First-principles data

| crystal | space group | theory | density of states at the Fermi energy [per eV per atom] |
|---|---|---|---|
| Fe2Ni5Cu | I4/mmm, no. 139 | r2SCAN | 0.46 |
| Hf3NbMn8 | P3m1, no. 156 | r2SCAN | 0.52 |
| ScHf2Pd2 | P4/mbm, no. 127 | r2SCAN | 0.83 |
| YTiGe | P4/nmm, no. 129 | r2SCAN | 0.37 |
| Ba3Sr2InAl5 | P-6m2, no. 187 | r2SCAN | 0.52 |
| CaCu3S3 | R-3, no. 148 | r2SCAN | 0.60 |
| HoMnGe | Pnma, no. 62 | r2SCAN | 0.82 |
| Y2ScGaN | P4/mmm, no. 123 | r2SCAN | 0.44 |